Calculated properties

At the PBEsol on rescaled r²SCAN geometries level, interstitial N paired with Ti substituting for Cu in Cu (Fm3̄m, cubic) (108-site supercell) (remark: not checked against measurements) shows a maximum binding energy among the configurations examined (attraction positive) of 1.411 eV.
At the PBEsol on rescaled r²SCAN geometries level, the complex of two titanium atoms replacing two aluminum atoms in Al (Fm3̄m, cubic) (108-site supercell) (remark: the same calculation in r2SCAN missed its lab check on indium's pairs in Cu and Ag; takes r2SCAN's k-mesh correction, which is too large for this functional) shows a maximum binding energy among the configurations examined (attraction positive) of 0.126 eV.